Simulation summary

[r2SCAN meta-GGA] monoclinic BiGaS3 [#11] (remark: doubtful: two programs disagree under PBEsol): Ga-site bond length averaged over the 6 nearest neighbours = 2.604 Å